Simulation summary

compound & system & theory & length of the new Ti-Cl bond in the product [Å] \\
\hline
β-Si₃N₄(0001) with surface group densities of 6.0 nm⁻² for NH₂ and 6.0 nm⁻² for NH & etch step (*N)2(*NH)Ti(NH2) + HCl(g) → (*N)2(*NH)TiCl + NH3(g) (HCl replacing NH2; Ti in place of the reacting Si atom), simulation box with 1.50 nm² in-plane area & r2SCAN+rVV10 & 2.32 \\